| formula | space group | method | result |
|---|---|---|---|
| RuNiGeSi | P4mm | PBE | density ρ 8.401 g/cm3; average distance from each atom to its closest neighbor 2.508 Å; cell parameter a 2.962 Å; cell parameter along the c axis 5.869 Å; average nearest-neighbor distance at the 13-coordinate Ni site 2.673 Å |
| As3BiSe2Te4 | Imm2 | PBEsol | density ρ 7.022 g/cm3; average distance from each atom to its closest neighbor 2.874 Å; cell parameter a 4.101 Å; lattice constant b 5.977 Å; cell parameter along the c axis 21.27 Å; average nearest-neighbor distance at the 6-coordinate As site 2.928 Å |
| SeTe2Zn3 | P3m1 | r2SCAN | density ρ 5.516 g/cm3; average distance from each atom to its closest neighbor 2.549 Å; cell parameter a 4.213 Å; cell parameter along the c axis 20.77 Å; average nearest-neighbor distance at the 4-coordinate Zn site 2.587 Å |
| GeHfO6Zn2 | R3 | PBEsol | density ρ 7.457 g/cm3; average distance from each atom to its closest neighbor 1.951 Å; cell parameter a 5.169 Å; cell parameter along the c axis 13.80 Å; average nearest-neighbor distance at the 6-coordinate Hf site 2.079 Å |